First-principles data

crystal & system & theory & remark & result \\
\hline
(111) surface of TiN with a full NH overlayer where the next nitrogen layer would lie & surface Ti atom (bonded to 3 N, and to 3 O of the adsorbate; 1.0 Å above the adsorbate-free surface's top heavy atom) beside intact adsorbed O3, areal coverage of 1.08 per square nanometer & PBEsol ΔSCF on r²SCAN+rVV10 geometries & its lab check passed, but had no case like this; an idealized termination; its calibration, in a metal, may not carry over; at best metastable, as a reacted form is lower; a bond of the surface opens & E$_B$(Ti 2p3/2) (E$_F$ = 0, calibrated to one experimental line) 455.61 eV \\
orthorhombic Hf0.5Zr0.5O2 between TiN(111) electrodes with 5.6 more O per nm² & Ti atom (bonded to 2 N at 2.07 Å, 3 O at 2.07 to 2.29 Å and 1 F at 2.22 Å; bonded to the added F; in the electrode's outer plane that the polarization points towards) at F on N's site (1.0 Å into the electrode from the electrode's outer plane that the polarization points towards) in a stack & PBEsol ΔSCF on r²SCAN geometries & atoms' shifts narrowly missed their lab check; one small model of the interface; the oxide has a head-to-head domain wall & Ti 2p3/2 core-electron binding energy (CEBE) from the Fermi level, with one-line calibration to experiment 455.18 eV; Ti 2p core-electron binding energy (CEBE) minus its mean inside the electrode without the defect -0.41 eV; initial-state Ti 2p CLS vs. the mean electrode-interior line without the defect -0.15 eV; final-state contribution to the Ti 2p core-level shift relative to the mean line inside the electrode without the defect -0.26 eV \\
anatase TiO$_2$(001) hydroxylated to 4.7 terminal OH groups/nm² & surface Ti atom (bonded to 5 O, and to S of the adsorbate; 1.6 Å below the adsorbate-free surface's top heavy atom) beside intact adsorbed HexSH, areal coverage of 0.78 per square nanometer & HSE06 ΔSCF on r²SCAN+rVV10 geometries & its lab check passed, but had no case like this; the real surface's full reconstruction is left out; its calibration, in a metal, may not carry over; less sure for a transition metal in a compound & E$_B$(Ti 2p3/2) (adsorbate-free surface E$_{vac}$ = 0, calibrated to one experimental line) 463.58 eV \\
clean C54-TiSi$_2$(001) & surface Ti atom (bonded to H and 8 Si, and to C and Zn of the adsorbate; 0.1 Å above the adsorbate-free surface's top heavy atom; one of 2 alike) beside intact adsorbed ZnMe2, areal coverage of 0.64 per square nanometer & r²SCAN ΔSCF on r²SCAN+rVV10 geometries & its lab check passed, but had no case like this; the thin slab distorts; the surface is metastable, as it has a lower form; its calibration, in a metal, may not carry over & E$_B$(Ti 2p3/2) (E$_F$ = 0, calibrated to one experimental line) 454.09 eV \\